Relaxed structures from a DFT study of CH3Br adsorbed on Mo/Si-terminated tetragonal MoSi2(110)

They can include metastable forms and reference structures, such as a clean host or a free molecule. Learned potentials proposed many of the starting structures, and made any amorphous part.

A slab (BrCH3Mo28Si56), relaxed in rev-vdW-DF2 with the first 42 atoms held:
89
Lattice="12.0174 0 0 -6.0044 10.4182 0 0 0 25" pbc="T T F"
Si 10.746 0.245 6
Mo 8.155 0.744 6
Si 5.564 1.243 6
Si 3.021 1.733 6
Mo 0.43 2.232 6
Si 9.857 2.732 6
Si 7.314 3.222 6
Mo 4.723 3.721 6
Si 2.132 4.22 6
Si -0.411 4.71 6
Mo -3.002 5.209 6
Si 6.424 5.708 6
Si 3.881 6.198 6
Mo 1.29 6.697 6
Si -1.301 7.197 6
Si -3.844 7.686 6
Mo 5.583 8.186 6
Si 2.992 8.685 6
Si 0.449 9.175 6
Mo -2.142 9.674 6
Si -4.733 10.173 6
Mo 0 0 8.274
Si 9.426 0.499 8.274
Si 6.884 0.989 8.274
Mo 4.293 1.488 8.274
Si 1.702 1.988 8.274
Si -0.841 2.477 8.274
Mo 8.585 2.977 8.274
Si 5.994 3.476 8.274
Si 3.451 3.966 8.274
Mo 0.86 4.465 8.274
Si -1.731 4.964 8.274
Si 7.744 5.454 8.274
Mo 5.153 5.953 8.274
Si 2.562 6.452 8.274
Si 0.019 6.942 8.274
Mo -2.572 7.441 8.274
Si 6.854 7.941 8.274
Si 4.312 8.431 8.274
Mo 1.721 8.93 8.274
Si -0.871 9.429 8.274
Si -3.413 9.919 8.274
Mo 8.157 0.744 10.517
Mo 0.428 2.233 10.517
Mo 4.721 3.709 10.532
Mo -3.003 5.208 10.515
Mo 1.29 6.698 10.515
Mo 5.583 8.187 10.516
Mo -2.139 9.685 10.528
Si 10.745 0.244 10.569
Si 5.568 1.241 10.574
Si 3.016 1.733 10.575
Si 9.858 2.733 10.569
Si 7.316 3.222 10.569
Si 2.129 4.221 10.567
Si -0.412 4.711 10.569
Si 6.425 5.709 10.568
Si 3.881 6.199 10.566
Si -1.3 7.196 10.566
Si -3.845 7.685 10.567
Si 2.992 8.684 10.569
Si 0.451 9.175 10.569
Si -4.736 10.173 10.567
Mo 8.587 2.98 12.721
Mo 0.861 4.469 12.722
Mo 5.152 5.954 12.717
Mo -2.572 7.442 12.715
Mo 1.72 8.929 12.722
Mo 6.011 10.415 12.722
Si 9.405 0.502 12.829
Si 6.926 0.988 12.817
Mo 4.289 1.488 12.767
Si 1.658 1.99 12.821
Si -0.819 2.476 12.831
Si 5.98 3.499 12.827
Si 3.468 3.993 12.814
Si -1.752 4.97 12.824
Si 7.769 5.455 12.829
Si 2.54 6.459 12.825
Si 0.04 6.941 12.827
Si 6.83 7.941 12.832
Si 4.333 8.427 12.824
Si -0.894 9.408 12.822
Si -3.399 9.899 12.812
Br 4.36 1.712 15.473
H 2.55 0.039 16.021
H -1.828 9.664 15.993
C 3.593 0.102 16.343
H 3.689 0.267 17.419

A slab (BrCH3Mo28Si56), relaxed in rev-vdW-DF2 with the first 42 atoms held:
89
Lattice="12.0174 0 0 -6.0044 10.4182 0 0 0 25" pbc="T T F"
Si 10.746 0.245 6
Mo 8.155 0.744 6
Si 5.564 1.243 6
Si 3.021 1.733 6
Mo 0.43 2.232 6
Si 9.857 2.732 6
Si 7.314 3.222 6
Mo 4.723 3.721 6
Si 2.132 4.22 6
Si -0.411 4.71 6
Mo -3.002 5.209 6
Si 6.424 5.708 6
Si 3.881 6.198 6
Mo 1.29 6.697 6
Si -1.301 7.197 6
Si -3.844 7.686 6
Mo 5.583 8.186 6
Si 2.992 8.685 6
Si 0.449 9.175 6
Mo -2.142 9.674 6
Si -4.733 10.173 6
Mo 0 0 8.274
Si 9.426 0.499 8.274
Si 6.884 0.989 8.274
Mo 4.293 1.488 8.274
Si 1.702 1.988 8.274
Si -0.841 2.477 8.274
Mo 8.585 2.977 8.274
Si 5.994 3.476 8.274
Si 3.451 3.966 8.274
Mo 0.86 4.465 8.274
Si -1.731 4.964 8.274
Si 7.744 5.454 8.274
Mo 5.153 5.953 8.274
Si 2.562 6.452 8.274
Si 0.019 6.942 8.274
Mo -2.572 7.441 8.274
Si 6.854 7.941 8.274
Si 4.312 8.431 8.274
Mo 1.721 8.93 8.274
Si -0.871 9.429 8.274
Si -3.413 9.919 8.274
Mo 8.157 0.756 10.532
Mo 0.432 2.232 10.517
Mo 4.721 3.721 10.517
Mo 9.013 5.199 10.528
Mo 1.291 6.697 10.516
Mo 5.583 8.185 10.515
Mo -2.141 9.676 10.515
Si 10.749 0.245 10.566
Si 5.562 1.243 10.569
Si 3.02 1.732 10.569
Si 9.862 2.732 10.575
Si 7.31 3.224 10.574
Si 2.133 4.221 10.569
Si -0.408 4.711 10.567
Si 6.423 5.709 10.569
Si 3.882 6.199 10.569
Si -1.299 7.198 10.567
Si -3.843 7.688 10.566
Si 2.993 8.684 10.566
Si 0.449 9.175 10.568
Si -4.732 10.172 10.569
Mo 4.291 1.486 12.721
Mo 0.863 4.469 12.722
Mo 5.154 5.954 12.722
Mo -2.571 7.442 12.715
Mo 1.722 8.93 12.717
Mo 6.012 10.414 12.721
Si 9.411 0.473 12.812
Si 6.899 0.967 12.827
Si 1.68 1.989 12.831
Si -0.797 2.476 12.822
Mo 8.59 2.977 12.767
Si 5.952 3.477 12.817
Si 3.473 3.964 12.829
Si -1.745 4.984 12.812
Si 7.768 5.476 12.823
Si 2.541 6.457 12.824
Si 0.044 6.942 12.832
Si 6.834 7.942 12.826
Si 4.334 8.425 12.825
Si -0.895 9.429 12.829
Si -3.391 9.913 12.824
Br 8.509 2.757 15.473
H -1.619 4.34 16.021
H 8.813 5.214 15.988
C 9.352 4.331 16.341
H 9.246 4.174 17.418

A slab (BrCH3Mo28Si56), relaxed in rev-vdW-DF2 with the first 42 atoms held:
89
Lattice="12.0174 0 0 -6.0044 10.4182 0 0 0 25" pbc="T T F"
Si 10.746 0.245 6
Mo 8.155 0.744 6
Si 5.564 1.243 6
Si 3.021 1.733 6
Mo 0.43 2.232 6
Si 9.857 2.732 6
Si 7.314 3.222 6
Mo 4.723 3.721 6
Si 2.132 4.22 6
Si -0.411 4.71 6
Mo -3.002 5.209 6
Si 6.424 5.708 6
Si 3.881 6.198 6
Mo 1.29 6.697 6
Si -1.301 7.197 6
Si -3.844 7.686 6
Mo 5.583 8.186 6
Si 2.992 8.685 6
Si 0.449 9.175 6
Mo -2.142 9.674 6
Si -4.733 10.173 6
Mo 0 0 8.274
Si 9.426 0.499 8.274
Si 6.884 0.989 8.274
Mo 4.293 1.488 8.274
Si 1.702 1.988 8.274
Si -0.841 2.477 8.274
Mo 8.585 2.977 8.274
Si 5.994 3.476 8.274
Si 3.451 3.966 8.274
Mo 0.86 4.465 8.274
Si -1.731 4.964 8.274
Si 7.744 5.454 8.274
Mo 5.153 5.953 8.274
Si 2.562 6.452 8.274
Si 0.019 6.942 8.274
Mo -2.572 7.441 8.274
Si 6.854 7.941 8.274
Si 4.312 8.431 8.274
Mo 1.721 8.93 8.274
Si -0.871 9.429 8.274
Si -3.413 9.919 8.274
Mo 8.155 0.745 10.516
Mo 0.433 2.243 10.528
Mo 4.725 3.721 10.517
Mo 9.013 5.21 10.517
Mo 1.289 6.685 10.532
Mo 5.583 8.184 10.515
Mo -2.142 9.675 10.515
Si 10.745 0.244 10.567
Si 5.564 1.243 10.569
Si 3.023 1.733 10.569
Si 9.853 2.732 10.567
Si 7.313 3.221 10.569
Si 2.135 4.218 10.574
Si -0.416 4.71 10.575
Si 6.425 5.71 10.569
Si 3.884 6.199 10.569
Si -1.304 7.197 10.566
Si -3.844 7.688 10.569
Si 2.993 8.685 10.568
Si 0.449 9.176 10.566
Si -4.733 10.173 10.566
Mo 0 0.001 12.715
Mo 4.292 1.488 12.721
Mo 8.583 2.973 12.722
Mo 5.155 5.957 12.721
Mo -2.571 7.446 12.722
Mo 1.72 8.93 12.717
Si 9.402 0.5 12.832
Si 6.905 0.985 12.824
Si 1.679 1.966 12.823
Si -0.827 2.458 12.81
Si 5.973 3.479 12.829
Si 3.494 3.966 12.818
Mo 0.855 4.465 12.768
Si -1.775 4.966 12.821
Si 7.766 5.453 12.831
Si 2.547 6.475 12.828
Si 0.035 6.97 12.812
Si 6.832 7.947 12.825
Si 4.336 8.432 12.829
Si -0.892 9.436 12.825
Si -3.392 9.918 12.826
Br 0.925 4.678 15.474
H 0.546 2.231 15.977
H -1.015 3.15 16.002
C 0.028 3.128 16.33
H 0.13 3.278 17.408

A slab (BrCH3Mo28Si56), relaxed in rev-vdW-DF2 with the first 42 atoms held:
89
Lattice="12.0174 0 0 -6.0044 10.4182 0 0 0 25" pbc="T T F"
Si 10.746 0.245 6
Mo 8.155 0.744 6
Si 5.564 1.243 6
Si 3.021 1.733 6
Mo 0.43 2.232 6
Si 9.857 2.732 6
Si 7.314 3.222 6
Mo 4.723 3.721 6
Si 2.132 4.22 6
Si -0.411 4.71 6
Mo -3.002 5.209 6
Si 6.424 5.708 6
Si 3.881 6.198 6
Mo 1.29 6.697 6
Si -1.301 7.197 6
Si -3.844 7.686 6
Mo 5.583 8.186 6
Si 2.992 8.685 6
Si 0.449 9.175 6
Mo -2.142 9.674 6
Si -4.733 10.173 6
Mo 0 0 8.274
Si 9.426 0.499 8.274
Si 6.884 0.989 8.274
Mo 4.293 1.488 8.274
Si 1.702 1.988 8.274
Si -0.841 2.477 8.274
Mo 8.585 2.977 8.274
Si 5.994 3.476 8.274
Si 3.451 3.966 8.274
Mo 0.86 4.465 8.274
Si -1.731 4.964 8.274
Si 7.744 5.454 8.274
Mo 5.153 5.953 8.274
Si 2.562 6.452 8.274
Si 0.019 6.942 8.274
Mo -2.572 7.441 8.274
Si 6.854 7.941 8.274
Si 4.312 8.431 8.274
Mo 1.721 8.93 8.274
Si -0.871 9.429 8.274
Si -3.413 9.919 8.274
Mo 8.155 0.743 10.515
Mo 0.43 2.233 10.515
Mo 4.723 3.722 10.516
Mo -2.999 5.22 10.528
Mo 1.292 6.697 10.517
Mo 5.581 8.186 10.517
Mo -2.144 9.662 10.532
Si 10.745 0.246 10.569
Si 5.565 1.244 10.568
Si 3.021 1.734 10.566
Si 9.857 2.731 10.566
Si 7.312 3.22 10.567
Si 2.132 4.219 10.569
Si -0.409 4.71 10.569
Si 6.421 5.708 10.567
Si 3.88 6.197 10.569
Si -1.297 7.195 10.574
Si -3.848 7.687 10.575
Si 2.993 8.686 10.569
Si 0.451 9.175 10.569
Si -4.736 10.174 10.566
Mo 0.001 0.004 12.722
Mo 4.292 1.488 12.717
Mo 8.585 2.977 12.715
Mo 0.86 4.465 12.722
Mo 5.151 5.95 12.722
Mo 1.723 8.933 12.721
Si 9.404 0.505 12.825
Si 6.908 0.99 12.829
Si 1.68 1.994 12.825
Si -0.82 2.476 12.826
Si 5.97 3.476 12.832
Si 3.473 3.962 12.824
Si -1.754 4.943 12.823
Si 7.758 5.434 12.81
Si 2.54 6.455 12.829
Si 0.062 6.942 12.817
Mo -2.577 7.441 12.767
Si 6.811 7.943 12.822
Si 4.333 8.429 12.831
Si -0.885 9.452 12.828
Si -3.397 9.946 12.812
Br -2.499 7.652 15.474
H -2.861 5.201 15.975
H 7.591 6.112 16.009
C -3.381 6.095 16.332
H -3.275 6.245 17.409
